| crystal | symmetry | theory | remark | result |
|---|---|---|---|---|
| CdLa$_3$O | Pm-3m, #221 | PBEsol | without LO-TO splitting | top zone-centre optical mode 362 1/cm |
| AlB2-type NbB$_2$ | - | LDA (VWN) | - | DOS within ~0.4 eV of E$_F$ 0.347 states/eV per atom |